orthorhombic Al3Ni5 (space group Cmmm, orthorhombic), random distribution of aluminum vacancies, 6.2 per 100 lattice sites, i.e. 17% of the Al sublattice, ferromagnetic initialization, static lattice, directionally averaged by LDA + Kubo-Greenwood on PBEsol geometries -> residual resistivity ρ_↑ of the spin channel parallel to the initial magnetic moments 150 uOhm cm, spin-down residual resistivity (spin antiparallel to the initial moments) 150 uOhm cm
a-Co2Si, MQ model, initial moments aligned, static atoms by PBEsol + Kubo-Greenwood (remark: this method missed its lab check on glasses; a learned potential made the glass) -> ρ_0 of the parallel-spin channel alone, relative to the starting moments 270 uOhm cm, residual resistivity of the spin channel antiparallel to the starting moments 370 uOhm cm